First-principles data

Si dissolved in Ni at 750 K by r²SCAN -> free energy of grain boundary segregation -0.335 eV, segregation energy at the most favourable site -0.420 eV, excess volume per solute atom -0.400 Å³
C dissolved in Mo at 500 K by r²SCAN -> free energy of grain boundary segregation -2.247 eV, segregation energy at the most favourable site -2.839 eV, excess volume per solute atom 8.510 Å³
Ni dissolved in Au at 550 K by r²SCAN -> free energy of grain boundary segregation -0.138 eV, segregation energy at the most favourable site 0.011 eV, excess volume per solute atom -6.480 Å³
Cd dissolved in Al at 500 K by r²SCAN -> free energy of grain boundary segregation -0.370 eV, segregation energy at the most favourable site -0.544 eV, excess volume per solute atom 7.152 Å³
Sc in W at 550 K by r²SCAN -> free energy of grain boundary segregation -0.725 eV, segregation energy at the most favourable site -0.772 eV, excess volume per solute atom 2.428 Å³
Hg in Ag at 650 K by r²SCAN -> free energy of grain boundary segregation -0.141 eV, segregation energy at the most favourable site -0.223 eV, excess volume per solute atom 4.005 Å³
S dissolved in Ir at 650 K by r²SCAN -> free energy of grain boundary segregation -1.686 eV, segregation energy at the most favourable site -2.052 eV, excess volume per solute atom 2.438 Å³
Hf dissolved in Ta at 800 K by r²SCAN -> free energy of grain boundary segregation -0.517 eV, segregation energy at the most favourable site -0.661 eV, excess volume per solute atom 3.431 Å³